HISS predicts that Zn-on-Hf substitutional defect near the amorphous HfO₂/amorphous InGa₃Zn₂O₈ heterointerface (distance to interface 1 = 1.7 Å, in a-HfO₂, O coordination number 6) (remark: one site in one model; shallow levels aren't counted) has an equilibrium trap charge state with EF at Ev of a-InGa₃Zn₂O₈ of 0.00 e and a q(EF = E_CBM), a-InGa₃Zn₂O₈ of -2 e.